compound; space group; functional; n(Sn 5p) per atom summed over filled states; centroid of the occupied Sn 5p PDOS (E_F = 0) [eV]
SnPdNb; P6_3/mmc; DFT (r2SCAN); 2.8; -3.75